DFT results

low quartz (silica), H–O defect pair (H_i–O_i), charge 0, spin 1/2, about C1 symmetry, nucleus: Si with 4 O at 1.60 to 1.64 Å, 2.68 Å from the atom with the most spin
functional: r2SCAN on HSE06 geometries
remark: the isotropic part lacks core polarization
²⁹Si Fermi contact term: 6.06 MHz
b(²⁹Si) (A∥ = a + 2b): -0.84 MHz

clean TiN(100) surface, C atom (bonded to 2 H, O and C) of intact adsorbed BuOH, coverage 0.86 per nm²
functional: RPBE ΔSCF on r2SCAN+rVV10 geometries
remark: its lab check passed, but had no case like this; the hole is probably overscreened in this small cell
C 1s BE (vs. EF, one-point calibration to experiment): 287.79 eV

coincidence interface of Cu(001) with TiN(001), matched at 13:9 surface cells, rotated by 33.7°, TiN strained by 1.5% and 1.5%
functional: r2SCAN+rVV10
remark: not checked against measurements; an idealized interface
W_sep for cleavage within the Cu, interfacial Cu layer left on the interface: 3.42 J m-2

a single Ti adatom on two layers of pseudomorphic Ti on Ta(110)
functional: transition-state theory on PBEsol
remark: not checked against measurements; the added element's arrangement is assumed; only a scale, as the barrier is under 3 kT
single-path hopping rate in the second most favorable direction at 400 °C: 7e+10 s⁻¹